| Formula | System | Functional | Remark | Electron affinity χ [eV] |
|---|---|---|---|---|
| ordered GeSe<sub>0.5</sub>Te<sub>0.5</sub> | two-dimensional (2D) nanosheet, -0.75% biaxial strain in its plane | DFT (PBEsol) | doubtful | 3.57 |
| GaB<sub>3</sub>N<sub>2</sub>P<sub>2</sub> | two-dimensional (2D) nanosheet, -1% uniaxial strain in its plane, at right angles to a shortest lattice vector | DFT (PBEsol) | - | 3.68 |